First-principles data

trigonal Nb3V4Sn2 (No. 164), (11-20) face, 4.5 Å thick film by LDA (remark: doubtful: it includes the strain energy of another functional's geometry) => surface energy 2.2 J/m²
monoclinic Ag2ZnSi2 (No. 12) by HSE12 => density of states within about 0.4 eV of the Fermi level 0.248 states/eV per atom
tetragonal Cu2HgSnTe4 (No. 121) by r²SCAN => lattice constant a 6.259 Å, lattice constant c 12.36 Å; vs measured: a = 6.191 Å (tetragonal)
Ag7Al (P4/mmm) by LDA (VWN) (remark: doubtful) => density of states within about 0.4 eV of the Fermi level 0.301 states/eV per atom
orthorhombic CaYIr2Ga (No. 44) by r²SCAN => formation energy -0.8 eV per atom
tetragonal Zr2WGe2 (No. 127), (100) face, 6.8 Å thick film by GGA-PBEsol => density of states within about 0.2 eV of the Fermi level 0.930 states/eV per atom
rhombohedral ordered AlAs0.5Sb0.5 (No. 166) by r²SCAN => formation energy -0.1 eV per atom
hexagonal Sc3Hf2Sb3 (No. 193), germanium on the antimony site (Ge_Sb), 1-in-12 replacement by mBEEF => density of states within about 0.4 eV of the Fermi level 0.642 states/eV per atom
Ga8Te3Se3S2 (Cm), neutral Ga vacancy (site 5 of 8), 32-atom cell, from the pure elements by rVV10 => formation energy 1.8 eV
tetragonal MgPdAu6 (No. 139), (100) face, 8.0 Å thick film by HSE => calculated band gap 0.0 eV
trigonal CsCaSbCl6 (No. 149) by PBEsol+D3(BJ) => electron effective mass 1.36 electron masses
rhombohedral SiC (No. 160), isolated sheet, 3-layer-thick film by r2SCAN+rVV10 (remark: doubtful) => electron affinity 2.8 eV; vs measured: SiC (4H, P63mc): electron affinity = 3.7 eV
trigonal Ba2MgSn6 (No. 164) by GGA-PBEsol => volume 29 Å³ per atom
rhombohedral CsIF6 (No. 148), (11-20) face, 8.1 Å thick film by AM05 => ionization energy 7.5 eV
cubic Zn4P6N12Se (No. 217) by HSE => lattice constant a 8.235 Å; vs measured: a = 8.239 Å (cubic)
monoclinic InGa2B2Sb5 (No. 8) by r²SCAN => density of states within about 0.4 eV of the Fermi level 0.104 states/eV per atom